Simulation summary

MACE-MPA-0 (machine-learned potential) gives Y8CoCu3S4 (yttrium cobalt copper sulfide) in No. 8 a transverse sound velocity vt of the polycrystalline aggregate of 2.771 km s⁻¹ and a Debye characteristic temperature from elastic data of 330.4 K. MACE-MPA-0 (machine-learned potential) gives W2CoPt5 in Amm2 a transverse sound velocity vt of the polycrystalline aggregate of 2.387 km s⁻¹ and a Debye characteristic temperature from elastic data of 323.8 K. SevenNet-l3i5 (machine-learned potential) predicts that the Mn-Ru-Rh-Ga compound MnRu2RhGa2 in No. 12 (remark: not the ground state) has a transverse sound velocity vt of the polycrystalline aggregate of 2.264 km s⁻¹ and a Debye characteristic temperature from elastic data of 317.5 K. MACE-MPA-0 (machine-learned potential) gives AgAuHgO4 in P-1 a transverse sound velocity vt of the polycrystalline aggregate of 1.705 km s⁻¹ and a Debye characteristic temperature from elastic data of 237.8 K.